Simulation summary

formula, symmetry, case, method, remark, result, measured
monoclinic NaBO₂ (sodium metaborate), #14, -, PBEsol, -, density 2.081 g/cc; average nearest-neighbor distance 1.588 angstrom; lattice constant a 6.143 angstrom; b lattice parameter 4.479 angstrom; c 8.086 angstrom; angle β between the conventional lattice vectors a and c 109.2 °, "NaBO2 (hexagonal, R-3c): density = 2.46 g/cm³ (293 K)"
monoclinic HfZrS₄, #12, "bismuth substitutional on zirconium, Bi doping level: 25%", rev-vdW-DF2, doubtful, total spin moment m_s of the cell 0.273 Bohr magnetons; max. atomic spin moment m_s 0.025 Bohr magnetons, -